Simulation summary

Calculations on BaCoO2 (P3_121, No. 152) (ion: O, by: vacancy, directions: 1) with r²SCAN+U (on a learned potential's structures, which DFT didn't relax again where its forces were small, with any size correction from that potential's own relaxations) (remark: here with no correction for the supercell's size) yield an O vacancy migration barrier along the lowest-energy path of 0.61 eV.
Calculations on Pb2ThO4 (I4/mmm, No. 139) (ion: O, by: vacancy, directions: 1) with r²SCAN+rVV10 (on a learned potential's structures, which DFT didn't relax again where its forces were small, with any size correction from that potential's own relaxations) yield an O vacancy migration barrier along the lowest-energy path of 0.40 eV.
With r²SCAN+rVV10 (on a learned potential's structures, which DFT didn't relax again where its forces were small, with any size correction from that potential's own relaxations), we obtain for ZrSn2O4 (P2_1/c, No. 14) (ion: O, by: vacancy, directions: 1) an O vacancy migration barrier along the lowest-energy path of 0.33 eV.
Calculations on Mg3TeO6 (Ia-3, No. 206) (ion: O, by: vacancy, directions: 1) with r²SCAN (on a learned potential's structures, which DFT didn't relax again where its forces were small, with any size correction from that potential's own relaxations) yield an O vacancy migration barrier along the lowest-energy path of 1.36 eV.
Calculations on K2LaSb3O10 (I41/amd) with r²SCAN (on a learned potential's structures, which DFT didn't relax again where its forces were small, with any size correction from that potential's own relaxations) (remark: here with no correction for the supercell's size) yield an O vacancy migration barrier along the lowest-energy path of 2.91 eV.
Calculations on Al3BO6 (Pnma, No. 62) (ion: O, by: vacancy, directions: 1) with r²SCAN (on a learned potential's structures, which DFT didn't relax again where its forces were small, with any size correction from that potential's own relaxations) yield an O vacancy migration barrier along the lowest-energy path of 1.90 eV.
Calculations on Fe2O3 (Pbca, No. 61) (ion: O, by: vacancy, directions: 1) with r²SCAN (on a learned potential's structures, which DFT didn't relax again where its forces were small, with any size correction from that potential's own relaxations) (remark: here with no correction for the supercell's size) yield an O vacancy migration barrier along the lowest-energy path of 0.58 eV.
With r²SCAN+rVV10 (on a learned potential's structures, which DFT didn't relax again where its forces were small, with any size correction from that potential's own relaxations), we obtain for columbite-type SnO2 (ion: O, by: vacancy, directions: 1) an O vacancy migration barrier along the lowest-energy path of 1.18 eV.